When a neutral Rh vacancy (V_Rh) in rhombohedral Sc-Rh-Pd-Au compound Sc4RhPd2Au (R-3m) (32-atom host supercell) is calculated with r2SCAN meta-GGA, the average displacement of first-nearest-neighbor atoms away from the defect site is -0.005 Å and the displacement d_max of the most displaced host atom is 0.050 Å.
When rhombohedral BaLaTe2 (barium lanthanum telluride) (R3m) is calculated with DFT (PBEsol), the lattice parameter along the a axis is 4.538 Å and the lattice constant c is 24.65 Å.
When a (111) thin film of Y-Fe-Ga compound Y2FeGa6 (film thickness ~15 Å, plane indexed on the ordered lattice, Al replacing the outermost Ga atoms) is calculated with SOGGA, the work function is 4.28 eV.
We ran r2SCAN meta-GGA on Co-site Mo (Mo_Co) in Hg2CuTi-type Mn2CoGe (1/8 substitution) (remark: doubtful: the cell isn't fully relaxed) and found that its DOS within ~0.4 eV of E_F is 0.438 states/eV per atom, its spin polarization near E_F is 10.54 %, its total spin magnetic moment of the cell is 62.97 Bohr magnetons and its highest spin magnetic moment among all atomic sites is 3.795 Bohr magnetons.